Formula  Theory  Closest B(ads)–Mo(surf) contact [Å]  Closest N(ads)–Mo(surf) contact [Å]  Boron–nitrogen bond length in the adsorbate [Å]
BN on the (321) surface of molybdenum  rev-vdW-DF2  2.20  2.05  1.41